Computed values

Within r2SCAN, CuPd2F6 in P21/c is found to have a crystal density of 5.47 g/cm³, a signed distance to the hull of all other phases (positive above) of 8 meV/atom and an atomization energy per atom of 3.47 eV per atom. Zn2CrS4 in Fd-3m, No. 227 was studied in r2SCAN+rVV10, where its volume per atom equals 18 A^3/atom.